Compound	Space group	Theory	DOS near EF (about ±0.4 eV) [states/eV per atom]
Pd2Cu	I4/mmm	HISS	0.395
Zr8Ga4B3C	R-3m	DFT-HSE06	0.416